{"compound": "vapor-phase ligand metathesis of Nb(CH₃)₃Cl₂ with Si₂H₆ giving NbH(CH₃)₂Cl₂ and CH₃SiH₂SiH₃", "method": "PW6B95-D3(BJ)//ωB97X-D3(BJ)", "remark": "not checked against measurements", "reaction enthalpy ΔHr (298 K) [kJ/mol]": -6.3}
{"compound": "the gas-phase ligand exchange Ru(C2H5)Cp(CO)2 + AlH(CH3)2 → RuHCp(CO)2 + Al(C2H5)(CH3)2", "method": "PW6B95-D3(BJ)//ωB97X-D3(BJ)", "remark": "not checked against measurements", "reaction enthalpy ΔHr (298 K) [kJ/mol]": -57.0}
{"compound": "gas-phase reaction MoHI2 → MoI + HI", "method": "ωB97M-V//PBE0-D3(BJ)", "remark": "not checked against measurements", "ΔrH(298 K) [kJ/mol]": 182.1, "G(products) − G(reactants) at 298 K and 1 bar [kJ/mol]": 147, "G(products) − G(reactants) at 500 K and 1 bar [kJ/mol]": 122, "G(products) − G(reactants) at 700 K and 1 bar [kJ/mol]": 98}
{"compound": "gas-phase reaction Al(CH2CHCH2)Cl2 → Al(CH2CHCH)Cl + HCl", "method": "r2SCAN+rVV10//PBE0-D3(BJ)", "remark": "not checked against measurements", "heat of reaction, ΔH, at 298 K [kJ/mol]": 252.1}
{"compound": "gas-phase reaction SiH2Cl2 → SiH2Cl + Cl", "method": "rev-vdW-DF2//PBE0-D3(BJ)", "remark": "not checked against measurements", "heat of reaction, ΔH, at 298 K [kJ/mol]": 446.8}
{"compound": "the gas-phase reaction cyclo[C(O)CH2CHCHCHCHCHCH] → cyclo[C(O)CH2CHCHCHCHCCH] + H", "method": "optB88-vdW//PBE0-D3(BJ)", "remark": "not checked against measurements; a species has a lower, rearranged form", "heat of reaction, ΔH, at 298 K [kJ/mol]": 390.6}
{"compound": "formation of RhH(OH)Cl(PF₃) from RhCl(PF₃) and H₂O by gas-phase oxidative addition", "method": "CCSD(T)//ωB97X-D3(BJ)", "remark": "the same calculation in ωB97M-V missed its lab check on transition metals' reaction enthalpies; a species has a lower, rearranged form", "reaction enthalpy ΔHr (298 K) [kJ/mol]": -43.9}
{"compound": "the gas-phase reaction TaHF4 → TaF3 + HF", "method": "ωB97M-V//PBE0-D3(BJ)", "remark": "not checked against measurements", "ΔrH(298 K) [kJ/mol]": 274.1, "G(products) − G(reactants) at 298 K and 1 bar [kJ/mol]": 233, "G(products) − G(reactants) at 500 K and 1 bar [kJ/mol]": 204, "G(products) − G(reactants) at 700 K and 1 bar [kJ/mol]": 177}
{"compound": "vapor-phase ligand metathesis of MoOF₄ with AlCl₃ giving MoOClF₃ and AlCl₂F", "method": "PBE0-D3(BJ)//ωB97X-D3(BJ)", "remark": "not checked against measurements", "reaction enthalpy ΔHr (298 K) [kJ/mol]": -4.8}
{"compound": "the gas-phase oxidative addition Ru(dmbd)(CO)2 + HI → RuH(dmbd)I(CO)2", "system": "dmbd: 2,3-dimethylbutadiene", "method": "r2SCAN-D4//ωB97X-D3(BJ)", "remark": "the same calculation in ωB97M-V missed its lab check on transition metals' reaction enthalpies; a species has a lower, rearranged form; the path may end in a higher isomer of the product", "reaction enthalpy ΔHr (298 K) [kJ/mol]": -143.4}
{"compound": "gas-phase reaction Pt(iPr-amd)2 + H2O → Pt(OH)(iPr-amd) + HiPr-amd", "system": "iPr-amd: N,N'-diisopropylacetamidinato", "method": "ωB97M-V//PBE0-D3(BJ)", "remark": "not checked against measurements", "ΔrH(298 K) [kJ/mol]": 133.8, "G(products) − G(reactants) at 298 K and 1 bar [kJ/mol]": 112, "G(products) − G(reactants) at 500 K and 1 bar [kJ/mol]": 98, "G(products) − G(reactants) at 700 K and 1 bar [kJ/mol]": 84}
{"compound": "gas-phase reaction SiI4 + H2S → SiI3(SH) + HI", "method": "r2SCAN-D4//PBE0-D3(BJ)", "remark": "not checked against measurements", "ΔrH(298 K) [kJ/mol]": 15.6}
{"compound": "the gas-phase reaction Al(N(CH3)2)F2 → AlHF2 + CH3NCH2", "method": "CCSD(T)//PBE0-D3(BJ)", "remark": "not checked against measurements", "heat of reaction, ΔH, at 298 K [kJ/mol]": 173.6}
{"compound": "the gas-phase reaction Sb(NiPr2)3 → SbH(NiPr2)2 + iPrN=CMe2", "method": "PBE0-D3(BJ)", "remark": "not checked against measurements", "ΔrH(298 K) [kJ/mol]": 66.0, "reaction entropy ΔSr (298 K, 1 bar) [J/(mol K)]": 232}
{"compound": "gas-phase reaction Hf(OiPr)4 → HfH(OiPr)3 + Me2CO", "method": "ωB97M(2)//PBE0-D3(BJ)", "remark": "not checked against measurements", "ΔrH(298 K) [kJ/mol]": 210.2}
{"compound": "the gas-phase reaction RhCl3 + H2 → RhHCl2 + HCl", "method": "r2SCAN-D4//PBE0-D3(BJ)", "remark": "not checked against measurements; a ground state's spin is unsure", "ΔrH(298 K) [kJ/mol]": -22.3}
{"compound": "gas-phase reaction Hdmap → CH3N(CH2)CH3 + CH3CHOH", "system": "Hdmap: 1-dimethylamino-2-propanol", "method": "RPBE//PBE0-D3(BJ)", "remark": "not checked against measurements", "heat of reaction, ΔH, at 298 K [kJ/mol]": 261.3}
{"compound": "gas-phase reaction Al(hfac)Cl2 → Al(CF3C(O)CHCO)Cl2 + CF3", "system": "hfac: hexafluoroacetylacetonate", "method": "r2SCAN+rVV10//PBE0-D3(BJ)", "remark": "not checked against measurements", "heat of reaction, ΔH, at 298 K [kJ/mol]": 366.9}
{"compound": "vapor-phase HI addition to MoOCl₄ producing Mo(OH)Cl₄I", "method": "PW6B95-D3(BJ)//ωB97X-D3(BJ)", "remark": "not checked against measurements", "reaction enthalpy ΔHr (298 K) [kJ/mol]": 59.7}
{"compound": "the gas-phase reaction WOI → WO + I", "method": "optB88-vdW//PBE0-D3(BJ)", "remark": "not checked against measurements; spin-orbit coupling is treated only roughly; a ground state's spin is unsure", "heat of reaction, ΔH, at 298 K [kJ/mol]": 297.1}
{"compound": "gas-phase reaction MoO2Br2 + Si(OH)(OSiH3)3 → MoO(OSi(OSiH3)3)(OH)Br2", "system": "second reactant: a molecular model of a lone silanol; surface modeled: silica", "method": "PW6B95-D3(BJ)//ωB97X-D3(BJ)", "remark": "not checked against measurements", "reaction enthalpy ΔHr (298 K) [kJ/mol]": -39.1}
{"compound": "vapor-phase ligand metathesis of SiCl₄ with AlI₃ giving SiCl₃I and AlClI₂", "method": "ωB97M-V//ωB97X-D3(BJ)", "remark": "not checked against measurements", "reaction enthalpy ΔHr (298 K) [kJ/mol]": 9.9, "ΔGr at 1 bar and 100 °C [kJ/mol]": 0.8, "ΔGr at 1 bar and 200 °C [kJ/mol]": -1.7, "ΔGr at 1 bar and 300 °C [kJ/mol]": -4.3, "ΔGr at 1 bar and 400 °C [kJ/mol]": -6.9}
{"compound": "TiF₄ + SiH₂ → Ti(SiH₂F)F₃ (insertion, gas phase)", "method": "PBE0-D3(BJ)//ωB97X-D3(BJ)", "remark": "the same calculation in ωB97M-V missed its lab check on transition metals' reaction enthalpies", "reaction enthalpy ΔHr (298 K) [kJ/mol]": -160.3}
{"compound": "gas-phase reaction SiCl(CH3)3 → C2H6 + SiClCH3", "method": "CCSD(T)//PBE0-D3(BJ)", "remark": "not checked against measurements", "heat of reaction, ΔH, at 298 K [kJ/mol]": 246.2}